DFT results

[r2SCAN meta-GGA] Sr3O2(CN2) (P-3m1): formation energy = -2.0 eV atom⁻¹
[r2SCAN meta-GGA] ThVN3 (Ima2): formation energy = -1.5 eV atom⁻¹
[r2SCAN meta-GGA] Ho3TaO7 (C2221): formation energy = -3.8 eV atom⁻¹
[vdW-DF3-opt2] Pb2TeI2 (P3m1): formation energy = -0.5 eV atom⁻¹
[r2SCAN+rVV10] AgCd2TaF6 (P-31m): formation energy = -2.4 eV atom⁻¹
[r2SCAN+rVV10] Na2AgSb (R3m): formation energy = -0.4 eV atom⁻¹
[r2SCAN+rVV10] Lu2Ir2Si (Immm): formation energy = -1.0 eV atom⁻¹
[GGA-PBEsol] Ca3Au5 (P-62m): formation energy = -0.7 eV atom⁻¹
[r2SCAN meta-GGA] LiCoAs (P-62m): formation energy = -0.4 eV atom⁻¹
[r2SCAN meta-GGA] Li2ZrF6 (P21/c): formation energy = -3.7 eV atom⁻¹
[r2SCAN+rVV10] NaPb2SbS4 (C2): formation energy = -0.7 eV atom⁻¹
[r2SCAN+rVV10] KSbP2S6 (P21): formation energy = -0.6 eV atom⁻¹
[r2SCAN meta-GGA] Nb5B3C (Cmcm): formation energy = -0.7 eV atom⁻¹
[r2SCAN meta-GGA] TbAs (Fm-3m): formation energy = -1.8 eV atom⁻¹; vs measured: formation enthalpy = -75 kcal/mol (NaCl structure)
[r2SCAN meta-GGA] gamma-tin(IV) nitride: formation energy = 0.1 eV atom⁻¹
[r2SCAN meta-GGA] LaRu2As2 (I4/mmm): formation energy = -0.9 eV atom⁻¹